DFT results

At the RPBE//rev-vdW-DF2 level, the surface reaction cyclo[C(CH3)(O)CHCHCHCH](ads) → cyclo[C(CH3)(O)CHCCHCH](ads) + H(ads) on Rh(100) shows a forward barrier Ea,fwd, referenced to the adsorbed reactant of 1.02 eV.
At the r2SCAN level, a Zn atom (bonded to 4 O; to 5 O without the defect; 3.80 Å from the defect) at interstitial H (charge -1; as a hydroxyl; nearest metals Zn at 2.4 Å, Zn at 2.4 Å, Zn at 2.4 Å, Zn at 2.4 Å and In at 2.5 Å) in amorphous oxide of In and Zn in the atomic ratio 1:2 (remark: such values missed their lab check; a learned potential made the glass; it may ionize in a larger cell; metals trap two of the electrons, and in HSE06 such forms are almost never as stable as charge +1) shows a C_Q (e²qQ/h) of ⁶⁷Zn of -35.4 MHz and an EFG asymmetry parameter η of 0.13.